* rhombohedral Mo3Ti2V2 (No. 166): r2SCAN meta-GGA real part ε_1 of the complex permittivity for 633 nm light 0.38, imaginary part of the dielectric function at 633 nm 25
* tetragonal AlMg8 (No. 139): r2SCAN meta-GGA density of states at the Fermi level 0.36 per eV per atom
* tetragonal BFe2Ni (No. 82): r2SCAN meta-GGA intraband plasma frequency 3.18 eV, rms electron group velocity at E_F 2.48 ×10⁵ m/s, interconnect figure of merit ρλ 16.5 ×10⁻¹⁶ Ω m², ħω_p,min 2.99 eV, largest intraband plasma frequency 3.54 eV, ρλ along the most favorable axis 14.0 ×10⁻¹⁶ Ω m²
* tetragonal Ba3Nb2S7 (No. 139): r²SCAN+rVV10 ε_2^inter(3 eV) 9.8, ε_2^inter(5 eV) 4.7
* hexagonal PtSrZn4 (No. 187): r2SCAN meta-GGA formation energy per atom -0.44 eV/atom
* Ca2NiWO6 (P21/c): r²SCAN+U electron effective mass for density of states calculations 2.9 mₑ, N_c at 300 K 1.3e+20 cm⁻³, energy difference from the first conduction band to the next with the same spin 0.03 eV, hole effective mass 5.0 mₑ, density of states effective mass of holes 8.8 mₑ, 300 K effective density of valence-band states N_V 6.6e+20 cm⁻³
* InGa2PaCl8 (P2/m): r²SCAN+SOC valence-band spin-splitting energy 0.00 meV, valence-band spin-splitting coefficient α 0.00 eV Å, conduction-band spin splitting Δ_c 0.00 meV, conduction-band spin-splitting constant α 0.00 eV Å
* La2AgSi2 (P4/mbm): r2SCAN meta-GGA average interband dielectric loss factor ε″ over the 800–2500 nm band 20
* monoclinic Ga2Mn3O8 (No. 12): r²SCAN+U E(VB) − E(VB−1) in the spin channel of the valence-band maximum 0.51 eV
* triclinic C14H14N4O6 (No. 2): r²SCAN+rVV10 formation energy per atom -0.39 eV/atom
* triclinic C12H14N4O4 (No. 2): r²SCAN+rVV10 energy offset between the first and second valence bands 0.10 eV
* RbC2O2 (C2/m): r2SCAN meta-GGA average volume per atom 16.4 Å3/atom
* rhombohedral HfO12Te3Tl2 (No. 166): HSE06 hybrid DFT calculated E_g (direct) 4.06 eV, calculated band gap with SOC 3.54 eV, calculated smallest direct gap including spin–orbit coupling (SOC) 4.06 eV
* C10H18O3 (P-1): r²SCAN+rVV10 average Bader volume of C 7.7 Å^3, average Bader volume of H 6.1 Å^3, average Bader volume of O 16.5 Å^3
* ScTiCo4 (F-43m): r2SCAN meta-GGA wavelength at the reflectance minimum 470 nm, reflectance at the dip minimum 56 %
* MgMnSi4O10 (P4/ncc): r²SCAN+U calculated energy band gap 3.33 eV
* rhombohedral BaPdZn2 (No. 166): r2SCAN meta-GGA ρλ along the worst axis 34.0 ×10⁻¹⁶ Ω m²
* tetragonal Au4Ba5In (No. 123): r2SCAN meta-GGA modulus of rigidity 14.8 GPa, modulus of elasticity in tension 38.8 GPa, lateral contraction ratio ν 0.31, ρ 7.99 g/cm³, incompressibility K 33.3 GPa, universal anisotropy 0.03
* trigonal Br6CaRbSc (No. 163): r²SCAN+rVV10 average Bader volume of Rb 29.5 Å^3, average Bader volume of Ca 13.7 Å^3, average Bader volume of Sc 10.4 Å^3, average Bader volume of Br 42.7 Å^3
* monoclinic FeINa2O6 (No. 14): HSE06 hybrid DFT calculated energy band gap 2.99 eV
* cubic AlMgPtRh (No. 216): r2SCAN meta-GGA absorption cross section per particle volume (C_abs/V) for a small sphere immersed in water, 400 to 700 nm 21 μm²/μm³, absorption cross section per particle volume (C_abs/V) for a small sphere immersed in water, 700 to 1350 nm 6.7 μm²/μm³
* monoclinic La2O6W (No. 13): r2SCAN meta-GGA hole mass along the b-axis 2.9 mₑ, m_h* (22° from a) 7.1 mₑ, m_h* at 2° from [101] 12 mₑ
* monoclinic FeNbSe3 (No. 11): r²SCAN+rVV10 average Bader volume of Fe 12.2 Å^3, average Bader volume of Nb 13.4 Å^3, average Bader volume of Se 28.1 Å^3
* tetragonal Au4Ga4Mg5 (No. 87): r2SCAN meta-GGA main component V_zz of the EFG tensor at Ga 4.33 ×10²¹ V/m², Ga-site field-gradient asymmetry parameter 0.31, abs(C_Q) for Ga 17.9 MHz, highest ν_NQR(Ga) 9.09 MHz
* tetragonal Cl4I2PtRb2 (No. 139): r²SCAN+rVV10 calculated E_g (direct) 1.08 eV, calculated band gap with SOC 0.66 eV
* K2CePa2Se6 (C2/m): r²SCAN+rVV10 main component V_zz of the EFG tensor at K -1.09 ×10²¹ V/m², K-site field-gradient asymmetry parameter 0.01, abs(C_Q) for K 1.59 MHz, highest ν_NQR(K) 0.795 MHz
* Hf5NbIn2 (I4/mmm): r2SCAN meta-GGA intensity reflection coefficient at 450 nm 49 %, intensity reflection coefficient at 550 nm 54 %, intensity reflection coefficient at 633 nm 57 %, intensity reflection coefficient at 650 nm 57 %
* triclinic HfO6ScV2 (No. 1): HSE06 hybrid DFT calculated energy band gap 1.71 eV
* PtSeS (R-3m): r²SCAN+rVV10 m_n* parallel to the (001) plane 0.46 mₑ, m_e* along c 0.51 mₑ
* monoclinic NiO8P2Ti (No. 11): r²SCAN+U main component V_zz of the EFG tensor at Ni -8.80 ×10²¹ V/m², Ni-site field-gradient asymmetry parameter 0.02, abs(C_Q) for Ni 34.5 MHz, highest ν_NQR(Ni) 17.2 MHz, main component V_zz of the EFG tensor at Ti 5.39 ×10²¹ V/m², Ti-site field-gradient asymmetry parameter 0.86
* monoclinic ordered GaTeI0.5Cl0.5 (No. 8): r²SCAN+rVV10 average volume per atom 34.1 Å3/atom
* Ca3BiI3 (Pm-3m): r²SCAN+rVV10 formation energy per atom -1.59 eV/atom